Calculated properties

We ran r2SCAN+rVV10 on a surface Ru atom (bonded to 9 Ru, and to N of the adsorbate; 1.2 Å below the adsorbate-free surface's top heavy atom) beside intact adsorbed aniline on Ru(0001) slab with an ordered (2×2) overlayer of O adatoms in threefold hcp positions (¼ monolayer) (coverage 0.99 per nm²) and found that its minimum Ru–Ru bond length is 2.58 Å, its max. Ru-Ru bond distance is 2.73 Å and its interatomic distance of the Ru-N bond (substrate to adsorbate) is 2.23 Å.